tetragonal USi2 (I41/amd) / r2SCAN / minimum Si–Si interatomic distance: 2.33 Å / minimum U–Si interatomic distance: 3.03 Å
triclinic C32H22As2N4O2 (P-1) / r²SCAN with spin–orbit coupling / spin splitting of the valence band: 0.00 meV / α (VB spin splitting): 0.00 eV Å / spin splitting of the conduction band: 0.00 meV / spin-splitting coefficient αCB: 0.00 eV Å
hexagonal NbRhGa (P-6m2) / r2SCAN / plasma energy: 5.68 eV / vF,rms: 6.79 ×10⁵ m/s / λ × ρ0: 10.4 ×10⁻¹⁶ Ω m² / smallest principal plasma frequency: 4.69 eV / ωp,max: 7.26 eV / ρ × λ (best axis): 6.37 ×10⁻¹⁶ Ω m²
Sr5In6 (P-6m2) / r2SCAN / average volume per atom: 33.2 Å3/atom